Computed values

[rev-vdW-DF2//r²SCAN+rVV10] HfI₄/α-Al₂O₃(0001) adsorption system, bare surface, coverage 0.73 per nm², reacted: split into HfI3 (on Al and O) and I (on Al), 1 Hf-I bond opened (remark: not checked against measurements; other products may be lower): reactive adsorption energy from the gas (negative if exothermic) = -4.78 eV
[HSE06-D3//r²SCAN+rVV10] acetone adsorbed on dried amorphous SiO2, with strained, exposed Si and 1.4 free OH per nm², coverage 0.69 per nm², reacted: its O on 1 Si, 1 of its C on 1 O, inserted into a surface bond, and in the surface 1 Si-O bond opened (remark: the same calculation in r2SCAN+rVV10 missed its lab check; one small patch, and a learned potential made the glass; the surface is metastable, as it has a lower form; other products may be lower): reactive adsorption energy from the gas (negative if exothermic) = -2.29 eV
[RPBE-D3//r²SCAN+rVV10] SiF₄ on the unhydroxylated, clean rutile TiO₂(110) slab, coverage 0.87 per nm², reacted: split into SiF3 (on O and Ti) and F (on Ti), 1 Si-F bond opened (remark: not checked against measurements; depends on the slab's thickness; other products may be lower): reactive adsorption energy from the gas (negative if exothermic) = -1.20 eV
[rev-vdW-DF2] MoCl₅ adsorbed at the bare (110) facet of RuAl, coverage 1.00 per nm², reacted: split into MoCl4 (on Al and Ru) and Cl (on Al and Ru), 1 Mo-Cl bond opened (remark: the same calculation in r2SCAN+rVV10 missed its lab check; other products may be lower): reactive adsorption energy from the gas (negative if exothermic) = -5.30 eV
[r²SCAN+rVV10] 2,2,6,6-tetramethyl-3,5-heptanedione (enol) adsorbed on Mo(110), with half a layer of O in threefold hollows (2×1), coverage 0.55 per nm², reacted: split into C11H19O2 (on Mo) and H (on O), 1 O-H bond opened (remark: not checked against measurements; other products may be lower): reactive adsorption energy from the gas (negative if exothermic) = -2.02 eV
[r²SCAN+rVV10] SiH4 adsorbed on Pt(111), with a quarter layer of O in fcc hollows (2×2), coverage 0.94 per nm², reacted: split into SiH (on O and Pt) and 3 × H (on Pt), 3 Si-H bonds opened (remark: not checked against measurements; other products may be lower): reactive adsorption energy from the gas (negative if exothermic) = -3.95 eV
[RPBE] H₂Se adsorbate on the clean (0001) surface of ruthenium, coverage 0.99 per nm², reacted: split into Se (on Ru) and 2 × H (on Ru), 2 Se-H bonds opened (remark: the same calculation in r2SCAN+rVV10 missed its lab check; other products may be lower): reactive adsorption energy from the gas (negative if exothermic) = -3.42 eV
[vdW-DF2] AlMe3 adsorbed on bare CoSi2(111), ending in a Si-Co-Si trilayer, coverage 0.91 per nm², reacted: split into AlCH3 (on Co and Si) and 2 × CH3 (on Si), 2 Al-C bonds opened (remark: not checked against measurements; counts from the monomer, though the vapour can be largely dimers; other products may be lower): reactive adsorption energy from the gas (negative if exothermic) = -1.75 eV
[rev-vdW-DF2//r²SCAN+rVV10] GaMe3 adsorbed on Si(100)-(2×1), with one Cl on each dimer atom, coverage 0.85 per nm², reacted: split into GaC2H6Cl (with Cl from the surface, unbound) and CH3 (on Si), 1 Ga-C bond opened (remark: not checked against measurements; other products may be lower): reactive adsorption energy from the gas (negative if exothermic) = -1.10 eV
[r²SCAN+rVV10] ZnEt2 adsorbed on bare β-Ga2O3(010), coverage 0.73 per nm², reacted: split into ZnC2H5 (on Ga and O) and C2H5 (on Ga), 1 Zn-C bond opened (remark: not checked against measurements; the surface is metastable, as it has a lower form; other products may be lower): reactive adsorption energy from the gas (negative if exothermic) = -3.35 eV
[r²SCAN+rVV10] ZnEt2 adsorbed on bare rutile SnO2(110), coverage 0.78 per nm², reacted: split into ZnC2H5 (on O) and C2H5 (on O), 1 Zn-C bond opened (remark: not checked against measurements; electrons probably enter the slab's conduction band, so it's sensitive to the cell and method; depends on the slab's thickness; other products may be lower): reactive adsorption energy from the gas (negative if exothermic) = -2.99 eV
[r²SCAN+rVV10] ZrCl4 adsorbed on bare Ti(0001), coverage 0.84 per nm², reacted: split into ZrCl2 (on Ti) and 2 × Cl (on Ti), 2 Zr-Cl bonds opened (remark: this method missed its lab check; the slab's magnetism is unchecked; the slab's magnetism is probably much exaggerated; other products may be lower): reactive adsorption energy from the gas (negative if exothermic) = -5.33 eV
[RPBE-D3//r²SCAN+rVV10] B₂H₆ on amorphous InGaZnO₄ with 6.9 OH/nm², coverage 0.86 per nm², reacted: split into B2H5 (on O) and H (on Ga), 1 B-H bond opened (remark: not checked against measurements; one small patch, and a learned potential made the glass; the surface is metastable, as it has a lower form; other products may be lower): reactive adsorption energy from the gas (negative if exothermic) = -1.49 eV
[rev-vdW-DF2//r²SCAN+rVV10] B2H6 adsorbed on bare monoclinic HfO2(-111), coverage 0.76 per nm², reacted: 1 of its B on 1 O, 3 of its H on 1 Hf, 1 of its B on 1 Hf, rearranged, and in the adsorbate 1 B-H bond opened (remark: not checked against measurements; other products may be lower): reactive adsorption energy from the gas (negative if exothermic) = -1.59 eV
[r²SCAN+rVV10] InCl₃ adsorbate on the clean (110) surface of tungsten, coverage 0.88 per nm², reacted: split into In (on W) and 3 × Cl (on W), 3 In-Cl bonds opened (remark: this method missed its lab check; counts from the monomer, though the vapour can be largely dimers): reactive adsorption energy from the gas (negative if exothermic) = -6.03 eV
[rev-vdW-DF2] HF on pristine β-Mo₂N-type tetragonal W₂N(001), coverage 0.68 per nm², reacted: split into F (on W) and H (on W), 1 F-H bond opened (remark: the same calculation in r2SCAN+rVV10 missed its lab check; the surface is metastable, as it has a lower form; other products may be lower): reactive adsorption energy from the gas (negative if exothermic) = -2.36 eV
[ωB97M-V//r²SCAN+rVV10] benzaldehyde adsorbed on amorphous Si3N4 with 4.3 NH2 and 4.3 NH per nm², coverage 0.86 per nm², reacted: its O on 1 Si, 1 of its C on 1 N, inserted into a surface bond, and in the surface 1 Si-N bond opened and 1 Si-N bond formed (remark: not checked against measurements; one small patch, and a learned potential made the glass; the surface is metastable, as it has a lower form; other products may be lower): reactive adsorption energy from the gas (negative if exothermic) = -1.54 eV
[HSE06-D3//r²SCAN+rVV10] Si2H6 adsorbed on bare Ge(100), with buckled dimers (p(2×2)), coverage 0.78 per nm², reacted: split into 2 × SiH3 (on Ge), 1 Si-Si bond opened (remark: the same calculation in r2SCAN+rVV10 missed its lab check; other products may be lower): reactive adsorption energy from the gas (negative if exothermic) = -2.14 eV
[r²SCAN+rVV10] TiCl₄ bound to hydroxylated monoclinic ZrO₂(001), areal density of bridging OH 7.5/nm², coverage 0.93 per nm², reacted: split into TiCl3 (on O and Zr) and Cl (on Zr), 1 Ti-Cl bond opened (remark: not checked against measurements; other products may be lower): reactive adsorption energy from the gas (negative if exothermic) = -2.17 eV
[rev-vdW-DF2] thiophene adsorbed on bare Rh(111), coverage 1.01 per nm², reacted: its S on 2 Rh, 1 of its C on 2 Rh, 3 of its C on 1 Rh, rearranged, and in the adsorbate 1 S-C bond opened (remark: the same calculation in r2SCAN+rVV10 missed its lab check; other products may be lower): reactive adsorption energy from the gas (negative if exothermic) = -3.27 eV
[rev-vdW-DF2] HCl on Ir(111) with one fcc-hollow O per four surface Ir atoms in a (2×2) arrangement, coverage 0.98 per nm², reacted: split into Cl (on Ir) and H (on Ir), 1 Cl-H bond opened (remark: not checked against measurements; other products may be lower): reactive adsorption energy from the gas (negative if exothermic) = -1.19 eV
[vdW-DF2] SiMeCl3 adsorbed on bare Co(0001), coverage 1.19 per nm², reacted: split into SiCH3Cl (on Co) and 2 × Cl (on Co), 2 Si-Cl bonds opened (remark: the same calculation in r2SCAN+rVV10 missed its lab check; other products may be lower): reactive adsorption energy from the gas (negative if exothermic) = -1.08 eV
[r²SCAN+rVV10] NH2 adsorbed on 4H-SiC(0001), with one H on each top Si atom, coverage 1.02 per nm², reacted: NH3 (with H from the surface, on Si) (remark: not checked against measurements; electrons probably enter the slab's conduction band, so it's sensitive to the cell and method; other products may be lower): reactive adsorption energy from the gas (negative if exothermic) = -1.29 eV
[r²SCAN+rVV10] SiHMe3 adsorbed on bare bixbyite In2O3(111), coverage 0.56 per nm², reacted: split into SiC3H9 (on O) and H (on O), 1 Si-H bond opened (remark: not checked against measurements; electrons probably enter the slab's conduction band, so it's sensitive to the cell and method; other products may be lower): reactive adsorption energy from the gas (negative if exothermic) = -3.24 eV
[rev-vdW-DF2] O₂ adsorbate on TiN(111) with a mixed O/O-H termination (2:1) that completely fills the next-layer N sites, coverage 1.08 per nm², reacted: O2H (with H from the surface, on Ti) (remark: not checked against measurements; an idealized termination; other products may be lower): reactive adsorption energy from the gas (negative if exothermic) = -2.48 eV
[vdW-DF2] HI adsorbate on the clean (111) surface of copper, coverage 1.14 per nm², reacted: split into I (on Cu) and H (on Cu), 1 I-H bond opened (remark: the same calculation in r2SCAN+rVV10 missed its lab check; other products may be lower): reactive adsorption energy from the gas (negative if exothermic) = -1.34 eV
[rev-vdW-DF2//r²SCAN+rVV10] SiF₂/H/Si₀.₅Ge₀.₅(100)-(2×1) with 1 ML H, i.e. one H per surface dimer atom, coverage 0.82 per nm², reacted: its Si on 1 Ge and 1 Si, inserted into a surface bond, and in the surface 1 Ge-Si bond opened (remark: not checked against measurements; one random arrangement of the alloy; other products may be lower): reactive adsorption energy from the gas (negative if exothermic) = -1.63 eV
[vdW-DF2] SiCl₄ adsorbed at the bare (110) facet of NiAl, coverage 1.08 per nm², reacted: split into SiCl3 (on Al and Ni) and Cl (on Al and Ni), 1 Si-Cl bond opened (remark: the same calculation in r2SCAN+rVV10 missed its lab check; other products may be lower): reactive adsorption energy from the gas (negative if exothermic) = -0.86 eV
[r²SCAN+rVV10] Cl₂ adsorbate on the clean (111) surface of aluminum, coverage 0.91 per nm², reacted: split into 2 × Cl (on Al), 1 Cl-Cl bond opened (remark: this method missed its lab check): reactive adsorption energy from the gas (negative if exothermic) = -4.57 eV
[r²SCAN+rVV10] Sn(NMe2)4 adsorbed on bare InP(110), coverage 0.68 per nm², reacted: split into SnC6H18N3 (on In) and C2H6N (on P), 1 Sn-N bond opened (remark: this method missed its lab check; other products may be lower): reactive adsorption energy from the gas (negative if exothermic) = -2.45 eV
[ωB97M-V//r²SCAN+rVV10] Si2Cl6 adsorbed on AlN(0001), with NH2 on three in four of the top Al atoms and NH3 on the rest, coverage 1.00 per nm², reacted: split into Si2NH2Cl5 (with NH2 from the surface, unbound) and Cl (on Al), 1 Si-Cl bond opened (remark: not checked against measurements; the slab has an unscreened polarization field; other products may be lower): reactive adsorption energy from the gas (negative if exothermic) = -1.59 eV
[ωB97M-V//r²SCAN+rVV10] acetylacetone (enol) adsorbed on hydroxylated bixbyite Y2O3(111), with 3.1 bridging OH per nm², coverage 0.52 per nm², reacted: split into C5H7O2 (on Y) and H (on O), 1 O-H bond opened (remark: not checked against measurements; other products may be lower): reactive adsorption energy from the gas (negative if exothermic) = -2.62 eV